Calculated properties

Crystal & System & Functional & d_NN(I–In) at q = +2 [angstrom] & Iodine displacement from the lattice site in the +2 charge state [angstrom] \\
\hline
InP & I-for-P substitution & r2SCAN+rVV10 & 2.97 & 0.03 \\